First-principles data

Within PET-OMat-S (machine-learned potential), MgPbCs2Br6 in P4/mmm is found to have an elastic constant C44 of 5.47 GPa, a Poisson's ratio (Hill average) of 0.305, a longitudinal speed of sound in a polycrystal of 2.735 km/s, a transverse speed of sound in a polycrystal of 1.447 km/s and an elastic Debye temperature of 142.9 K.
Within PET-MAD-S 1.6 (machine-learned potential), Ti2MoC2Si in P63mc is found to have an elastic constant C44 of 155.0 GPa.
Hf3S5Se in P3m1 was studied in PET-OMat-S+D3(BJ) (machine-learned potential), where its elastic constant C44 equals 14.49 GPa and its Poisson's ratio (Hill average) equals 0.220.
Within PET-MAD-S 1.6 (machine-learned potential), Mg6SeTe5 in P-3m1 is found to have an elastic constant C44 of 34.08 GPa, a Poisson's ratio (Hill average) of 0.226, a longitudinal speed of sound in a polycrystal of 4.411 km/s, a transverse speed of sound in a polycrystal of 2.624 km/s and an elastic Debye temperature of 294.6 K.
Ga2Fe3Mo3C2 in P-4m2 was studied in MACE-MPA-0 (machine-learned potential), where its elastic constant C44 equals 77.85 GPa.
Within PET-OMat-S (machine-learned potential), Zr4In2BO in P-3m1 is found to have an elastic constant C44 of 51.28 GPa.
TaZrNbO6 in P3m1 was studied in MACE-MPA-0 (machine-learned potential), where its elastic constant C44 equals 121.4 GPa.
Ca in Fm-3m (under 8 GPa pressure) was studied in DFT (PBE), where its elastic constant C44 equals 23.86 GPa.
Within DFT (PBE), Au is found to have an elastic constant C44 of 29.33 GPa. In the lab, it shows a C44 of 42 GPa (fcc, 298 K).
Within PET-MAD-S 1.6 (machine-learned potential), HfZr2N3 in I4/mmm is found to have an elastic constant C44 of 100.8 GPa, a Poisson's ratio (Hill average) of 0.241, a longitudinal speed of sound in a polycrystal of 6.493 km/s, a transverse speed of sound in a polycrystal of 3.794 km/s and an elastic Debye temperature of 547.3 K.
Within r2SCAN meta-GGA, AuInO in P4/mmm (remark: doubtful: it relaxed to a cell whose proportions differ from the given one's by over 8%) is found to have an elastic constant C44 of -9.28 GPa.
Within MACE-MPA-0 (machine-learned potential), Pd5Ba in P6/mmm (fixed CaPd5 cell) is found to have an elastic constant C44 of 50.71 GPa, a Poisson's ratio (Hill average) of 0.321, a longitudinal speed of sound in a polycrystal of 4.288 km/s, a transverse speed of sound in a polycrystal of 2.203 km/s and an elastic Debye temperature of 277.1 K.
Within DFT (PBE), CaF2-type NiSi2 is found to have an elastic constant C44 of 69.62 GPa.
Na3N in P6_3/mmc was studied in PET-OMAD-S (machine-learned potential) (remark: doubtful: the cell is unstable against strain in DFT), where its elastic constant C44 equals 14.39 GPa and its Poisson's ratio (Hill average) equals 0.371.
gray Se was studied in PET-MAD-S 1.6 (machine-learned potential), where its elastic constant C44 equals 7.30 GPa, its Poisson's ratio (Hill average) equals 0.250, its longitudinal speed of sound in a polycrystal equals 1.823 km/s, its transverse speed of sound in a polycrystal equals 1.052 km/s and its elastic Debye temperature equals 110.5 K. Measurements on it find a C44 of 14.9 GPa (hexagonal, single crystal, 300 K), a Poisson's ratio of 0.27, a longitudinal speed of sound of 3350 m/s, or 3.35 km/s (293 K) and a Debye temperature of 150 K (hexagonal, low-temperature value). Measurements on Se (amorphous) find a transverse speed of sound of 0.96 km/s (290 K).
ScYN2 in P3m1 was studied in PET-MAD-S 1.6 (machine-learned potential), where its elastic constant C44 equals 137.2 GPa.
Al5P3As2 in R3m was studied in GFN1-xTB (tight binding), where its elastic constant C44 equals 29.67 GPa.
Within MACE-MPA-0 (machine-learned potential), CaMg4Zr in P-6m2 is found to have an elastic constant C44 of 12.57 GPa.
TaNbC2 in P4/mmm (fixed ZrTaC2 cell) was studied in PET-OMAD-S (machine-learned potential), where its elastic constant C44 equals 101.9 GPa, its Poisson's ratio (Hill average) equals 0.269, its longitudinal speed of sound in a polycrystal equals 6.124 km/s, its transverse speed of sound in a polycrystal equals 3.445 km/s and its elastic Debye temperature equals 502.6 K.
V3WP4 in P-3m1 was studied in PET-MAD-S 1.6 (machine-learned potential), where its elastic constant C44 equals 196.6 GPa.
Within MACE-MPA-0 (machine-learned potential), TiS2 in I-42d is found to have an elastic constant C44 of 9.00 GPa, a Poisson's ratio (Hill average) of 0.227, a longitudinal speed of sound in a polycrystal of 3.333 km/s, a transverse speed of sound in a polycrystal of 1.980 km/s and an elastic Debye temperature of 216.6 K. In experiments on TiS2 (P-3m1), the Debye temperature is 234 K (calorimetric, from T^3 term below 7 K, low-temperature heat capacity).
cinnabar-type CdTe in P3_221 (fixed HgTe cell) was studied in MACE-MPA-0+D3(BJ) (machine-learned potential), where its elastic constant C44 equals 19.08 GPa, its Poisson's ratio (Hill average) equals 0.339, its longitudinal speed of sound in a polycrystal equals 3.296 km/s, its transverse speed of sound in a polycrystal equals 1.625 km/s and its elastic Debye temperature equals 173.3 K. In the lab, unstrained CdTe (F-43m) shows a Debye temperature of 162.7 K (single crystal, from elastic constants). In the lab, unstrained CdTe (zincblende, F-43m) shows a Poisson's ratio of 0.41, a longitudinal speed of sound of 3.4 km/s (300 K) and a transverse speed of sound of 1.7 km/s (300 K).
Hg4Se3Te in P3m1 was studied in r2SCAN meta-GGA, where its elastic constant C44 equals 10.92 GPa, its Poisson's ratio (Hill average) equals 0.374, its longitudinal speed of sound in a polycrystal equals 2.855 km/s, its transverse speed of sound in a polycrystal equals 1.281 km/s and its elastic Debye temperature equals 136.9 K.
Within DFT (PBE), lonsdaleite Ge is found to have an elastic constant C44 of 33.53 GPa, a Poisson's ratio (Hill average) of 0.169, a Vickers hardness (empirical estimate) of 6.207 GPa, a longitudinal speed of sound in a polycrystal of 4.587 km/s, a transverse speed of sound in a polycrystal of 2.894 km/s and an elastic Debye temperature of 326.1 K. As measured, Ge (Fd-3m) has a Poisson's ratio of 0.28, a microindentation hardness of 800 kgf/mm² (single crystal), a longitudinal speed of sound of 5.41 km/s and a transverse speed of sound of 3.18 km/s (298 K, quasi-isotropic). As measured, Ge (phase not stated) has a Debye temperature of 366 K (1 to 4 K, calorimetric).
Within PET-MAD-S 1.6 (machine-learned potential), MoTiN2 in P-6m2 is found to have an elastic constant C44 of 168.6 GPa, a Poisson's ratio (Hill average) of 0.208, a longitudinal speed of sound in a polycrystal of 7.921 km/s, a transverse speed of sound in a polycrystal of 4.809 km/s and an elastic Debye temperature of 744.0 K.
Within PET-MAD-S 1.6 (machine-learned potential), Sn2GeS3 in P-3m1 is found to have an elastic constant C44 of 48.98 GPa, a Poisson's ratio (Hill average) of 0.261, a longitudinal speed of sound in a polycrystal of 4.509 km/s, a transverse speed of sound in a polycrystal of 2.563 km/s and an elastic Debye temperature of 298.0 K.
Within PET-MAD-S 1.6 (machine-learned potential), Cs3Cl2Br in P-6m2 is found to have an elastic constant C44 of 8.57 GPa.
LaGdO2Se in P3m1 was studied in MACE-MPA-0 (machine-learned potential), where its elastic constant C44 equals 58.63 GPa, its Poisson's ratio (Hill average) equals 0.287, its longitudinal speed of sound in a polycrystal equals 4.911 km/s, its transverse speed of sound in a polycrystal equals 2.685 km/s and its elastic Debye temperature equals 330.6 K.
Within PET-OMat-S (machine-learned potential), Tl2CaSi2 in P4mm is found to have an elastic constant C44 of 24.46 GPa, a Poisson's ratio (Hill average) of 0.275, a longitudinal speed of sound in a polycrystal of 3.380 km/s, a transverse speed of sound in a polycrystal of 1.882 km/s and an elastic Debye temperature of 200.0 K.
Ag4ClI3 in P3m1 was studied in PET-MAD-S 1.6+D3(BJ) (machine-learned potential), where its elastic constant C44 equals 5.11 GPa.
Within PET-OMat-S (machine-learned potential), KMgAs in P4/nmm is found to have an elastic constant C44 of 13.49 GPa, a Poisson's ratio (Hill average) of 0.223, a longitudinal speed of sound in a polycrystal of 4.224 km/s, a transverse speed of sound in a polycrystal of 2.523 km/s and an elastic Debye temperature of 275.3 K.
Within PET-OMat-S (machine-learned potential), Ge3Hf3N8 in P-6 is found to have an elastic constant C44 of 27.55 GPa, a Poisson's ratio (Hill average) of 0.382, a longitudinal speed of sound in a polycrystal of 5.229 km/s, a transverse speed of sound in a polycrystal of 2.286 km/s and an elastic Debye temperature of 312.1 K.